Sb₂TeS₂ in R3m, hole-type charge carriers by HSE06+SOC -> peak τ-scaled power factor σS²/τ at room temperature 25 ×10¹⁰ W/(m K² s), peak τ-scaled power factor σS²/τ at 600 K 63 ×10¹⁰ W/(m K² s), peak τ-scaled power factor σS²/τ at 900 K 96 ×10¹⁰ W/(m K² s)
Cs3AuGe4 in Pmmn by r²SCAN+SOC (remark: The undoped crystal's own electrons and holes change the coefficient by 10 μV/K or more up to 10¹⁸ per cm³ at 900 K, and the second set's often at heavier doping and lower temperature too. Those values hang on the gap, and on giving electrons and holes the same relaxation time. r2SCAN usually makes a gap too narrow. HSE06 gives these bands a gap of 1.24 eV) -> undoped Seebeck coefficient at 600 K in the density-of-states scattering model -371 μV/K, undoped Seebeck coefficient at 900 K in the density-of-states scattering model -219 μV/K